Calculated properties

Sc2Ti2Sn2O [I4/mmm]; LDA; average DOS within approximately ±0.4 eV of the Fermi level: 0.869 states/eV per atom
SrPtAl2Si [I4mm], neutral interstitial Sr (Sr_i), simulation box of 25 atoms; r2SCAN; average DOS within approximately ±0.4 eV of the Fermi level: 0.308 states/eV per atom
EuCuOSe [P4/nmm], Zr atom occupying a Eu lattice site (Zr_Eu), 1 of 8 replaced; r2SCAN; average DOS within approximately ±0.4 eV of the Fermi level: 0.618 states/eV per atom; spin polarization around the Fermi energy: 70.93 %; total magnetization of the cell: 43.57 μB; max. atomic spin moment m_s: 6.119 μB
Cr2Rh [Fd-3m], vanadium atom occupying a Cr lattice site, 1 of 16 replaced; PBEsol; average DOS within approximately ±0.4 eV of the Fermi level: 0.886 states/eV per atom